Computed values

compound & case & functional & remark & result \\
\hline
reaction Ru(Me-amd)* + O* → Ru* + CH3NC(CH3)(O)NCH3* on Ru(10-15) & Me-amd: N,N'-dimethylacetamidinate & harmonic transition-state theory on RPBE//rev-vdW-DF2 & the saddle has no imaginary mode on a rigid slab; the saddle is only one stage's, and another may be higher; the barrier may be too low, as DFT didn't follow the whole path; DFT didn't follow the whole path & log10 of the forward rate constant in s⁻¹ (200 °C, per site at unit coverages) -16.6; log10 of the forward rate constant in s⁻¹ (300 °C, per site at unit coverages) -11.7; log10 of the forward rate constant in s⁻¹ (400 °C, per site at unit coverages) -8.2; log10 of the backward rate constant in s⁻¹ (300 °C, per site at unit coverages) 8.2 \\
reaction RhH(PF$_3$)$_2$* + H* → Rh(PF$_3$)$_2$* + H$_2$* on the Rh(111) surface & - & harmonic transition-state theory on r²SCAN+rVV10//rev-vdW-DF2 & the same calculation in rev-vdW-DF2 missed its lab check on barriers; a bond is so stretched that an adsorbate may be little more than its pieces; a ligand is bound by another atom than usual; the barrier may be far too high, as the path may not begin at the reactant's lowest pose; no saddle was found on the path; the slab's lower magnetic state isn't used & log10 of the forward rate constant in s⁻¹ (200 °C, per site at unit coverages) 1.7; log10 of the forward rate constant in s⁻¹ (300 °C, per site at unit coverages) 4.6; log10 of the forward rate constant in s⁻¹ (400 °C, per site at unit coverages) 6.6 \\
the reaction Ni(tmeda)Cl2* + AlCl2* → Ni(tmeda)Cl* + AlCl3* on Al/Ni-terminated NiAl(110) & tmeda: tetramethylethylenediamine & harmonic transition-state theory on RPBE//rev-vdW-DF2 & the saddle is only one stage's, and another may be higher; a lower minimum lies just before the saddle; DFT didn't follow the whole path & log10 of the forward rate constant in s⁻¹ (200 °C, per site at unit coverages) 8.9; log10 of the forward rate constant in s⁻¹ (300 °C, per site at unit coverages) 9.5; log10 of the forward rate constant in s⁻¹ (400 °C, per site at unit coverages) 9.9 \\
the reaction Ta(NH3)I5* → Ta(NH2)I5* + H* on N-terminated ε-TaN(10-11) & - & harmonic transition-state theory on rev-vdW-DF2 & this method missed its lab check on barriers; further bonds break past the saddle & log10 of the forward rate constant in s⁻¹ (200 °C) 11.5; log10 of the forward rate constant in s⁻¹ (300 °C) 11.7; log10 of the forward rate constant in s⁻¹ (400 °C) 11.9; log10 of the backward rate constant in s⁻¹ (300 °C, per site at unit coverages) 1.0 \\
Ti(NH$_3$)Cl$_3$(ads) → TiCl$_3$(ads) + NH$_3$(ads) on mixed-terminated (N/Ti) TiN(100) & - & harmonic transition-state theory on RPBE//rev-vdW-DF2 & - & log10 of the forward rate constant in s⁻¹ (200 °C) 9.0; log10 of the forward rate constant in s⁻¹ (300 °C) 9.9; log10 of the forward rate constant in s⁻¹ (400 °C) 10.6 \\
reaction step from Al(CH$_3$)$_3$I* and MoO$_2$I* to Al(CH$_3$)$_2$I* and MoO$_2$(CH$_3$)I* on the Mo(321) facet & - & harmonic transition-state theory on RPBE//rev-vdW-DF2 & only an estimate, as no saddle converged; further bonds break past the saddle & log10 of the forward rate constant in s⁻¹ (200 °C, per site at unit coverages) -4.6; log10 of the forward rate constant in s⁻¹ (300 °C, per site at unit coverages) -1.8; log10 of the forward rate constant in s⁻¹ (400 °C, per site at unit coverages) 0.3; log10 of the backward rate constant in s⁻¹ (300 °C, per site at unit coverages) -8.5 \\
the reaction SiCl2F* → SiCl2* + F* on Ni/Si-terminated NiSi(010) (axes b < a < c) & - & harmonic transition-state theory on optB88-vdW//rev-vdW-DF2 & the same calculation in rev-vdW-DF2 missed its lab check on barriers & log10 of the forward rate constant in s⁻¹ (200 °C) 8.0; log10 of the forward rate constant in s⁻¹ (300 °C) 8.8; log10 of the forward rate constant in s⁻¹ (400 °C) 9.4; log10 of the backward rate constant in s⁻¹ (300 °C, per site at unit coverages) 4.1 \\
Al(CH$_3$)Br* fragmentation step giving AlBr* + CH$_3$* on an W(110) slab & - & harmonic transition-state theory on r²SCAN+rVV10//rev-vdW-DF2 & the same calculation in rev-vdW-DF2 missed its lab check on barriers; a bond is so stretched that an adsorbate may be little more than its pieces; the barrier may be far too high, as the path may not begin at the reactant's lowest pose; no saddle, as the path falls straight to the products & log10 of the forward rate constant in s⁻¹ (200 °C) 7.4; log10 of the forward rate constant in s⁻¹ (300 °C) 8.2; log10 of the forward rate constant in s⁻¹ (400 °C) 8.7 \\